Calculated properties

γ′-GaSe, free-standing 2D crystal, 2L | HSE06+D3 | valence band maximum below the vacuum level: 5.98 eV [expt.: GaSe (phase not stated): ionisation energy = 5.4 eV]
TiSnS₄(001) slab in P2₁/c, 12.2 Å thick layer | HSE06 | valence band maximum below the vacuum level: 5.88 eV
GaTaO4 in Pbcn, (010) surface, 5.8 Å film | PBEsol | valence band maximum below the vacuum level: 7.53 eV
In2GaP2As in Cm, (010) surface, 4.1 Å film | LDA | valence band maximum below the vacuum level: 5.39 eV